At the r²SCAN level, Ba3CuSi2 [Pnma] shows a nearest neighbours (Cu–Si) of 2.51 Å, a nearest neighbours (Ba–Si) of 3.26 Å and a nearest neighbours (Ba–Cu) of 3.27 Å.

At the r²SCAN level, W$_{2}$Ru$_{5}$GaB$_{2}$ [P4/mbm] shows a nearest neighbours (Ru–B) of 2.13 Å, a nearest neighbours (Ru–Ga) of 2.55 Å and a nearest neighbours (W–B) of 2.57 Å.

According to r²SCAN+rVV10, Ta$_{2}$VS$_{6}$ [C2/m] has a nearest neighbours (Ta–S) of 2.32 Å and a nearest neighbours (V–S) of 2.44 Å.

According to r²SCAN, TlRhF4 [C2/c] has a nearest neighbours (Rh–F) of 1.97 Å and a nearest neighbours (Tl–F) of 2.60 Å.

According to r²SCAN+rVV10, Ac$_{2}$IrBr [R$\bar{3}$m] has a nearest neighbours (Ac–Ir) of 2.96 Å and a nearest neighbours (Ac–Br) of 3.51 Å.

According to r²SCAN, Sc$_{4}$CoRh$_{2}$Ga [R$\bar{3}$m] has a nearest neighbours (Sc–Co) of 2.72 Å, a nearest neighbours (Sc–Rh) of 2.74 Å and a nearest neighbours (Sc–Ga) of 2.83 Å.

At the r²SCAN level, Ho$_{3}$Ag$_{4}$Sn$_{4}$ [Immm] shows a nearest neighbours (Ag–Sn) of 2.72 Å, a nearest neighbours (Ho–Sn) of 3.18 Å and a nearest neighbours (Ho–Ag) of 3.23 Å.

At the r²SCAN+rVV10 level, HgTl2S [R3m] shows a nearest neighbours (Tl–S) of 2.89 Å and a nearest neighbours (Hg–Tl) of 3.39 Å.